First-principles data

Task: estimate the DFT-HSE06 result for the (110) surface of TaNb4CN4 in I4mm (4.4 Å film) (remark: doubtful: it includes the strain energy of another functional's geometry).
Answer: surface energy γ 1.3 J/m2

Task: estimate the HSE06+SOC result for tellurium-site bismuth (site 1 of 3) in Sr6SeTe5 in C2/m, #12 (1 in 15).
Answer: calculated gap between the highest occupied and lowest unoccupied levels 0.801 eV

Task: estimate the DFT-HSE06 result for W substituting for V in BaHfV2O8 in P-3m1 (1 in 6) (remark: doubtful: a hybrid seldom loses a moment, so this one has probably kept a false state from its start).
Answer: calculated largest E_g near the Fermi energy 4.698 eV, calculated gap between the highest occupied and lowest unoccupied levels 0.000 eV, net spin magnetic moment per cell 0.000 μB and largest on-site spin moment 0.000 μB

Task: estimate the vdW-DF2 result for Y3RuAl3Sn2 in P-62m, #189 (remark: doubtful: it includes the strain energy of another functional's geometry).
Answer: formation energy from the elements -0.6 eV per atom